Computed values

According to rev-vdW-DF2, the band of the O-H stretch of weakly hydrogen-bonded OH bonded to Si (one mode per cell) at the reacting site before the step Hf-O-H* + SiMe3(NMe2) → Hf-O-SiMe3* + HNMe2 (earlier: HfCl4 binds at O-H and loses Cl as HCl, then H2O replaces the grafted group's Cl with OH, releasing HCl (three times)) on (101)-oriented alpha-cristobalite SiO2 with 4.9 Q3 Si-OH surface sites per nm² (1.6 nm² supercell) (remark: not checked against measurements) has an out-of-plane IR intensity per cell of 14 km/mol.
According to r2SCAN+rVV10, the band of the Ru-C stretch of CH bonded to two C and Ru (mixed with the skeletal bend at CH bonded to two C and Ru; one mode per cell) at the reacting site after the step Si-H* + Ru(EtCp)(dmpd) → Si-Ru(EtCp)* + Hdmpd (dmpd = 2,4-dimethylpentadienyl) on dimerized Si(100) slab (2×1 reconstruction, one terminal H per dimer atom) (1.2 nm² supercell) (remark: not checked against measurements; the product may have lower forms) has an out-of-plane IR intensity per cell of 0.0 km/mol.
According to DFT-PBEsol, the band of the twist of NH2 bonded to Hf and Si (mixed with the wag of NH2 bonded to Hf and Si; the higher in wavenumber of 2 such; one mode per cell) at the reacting site after the step N-HfCl(NH2)2* + NH3 → N-Hf(NH2)3* + HCl (earlier: HfCl4 binds at N-H and loses Cl as HCl, then NH3 replaces the grafted group's Cl with NH2, releasing HCl (twice)) on β-Si3N4(0001) with 6.0 NH2 and 6.0 NH per nm² (1.5 nm² cell) (remark: not checked against measurements; the product may have lower forms; rough, from few k-points) has an IR intensity per cell summed over both in-plane directions of 56 km/mol.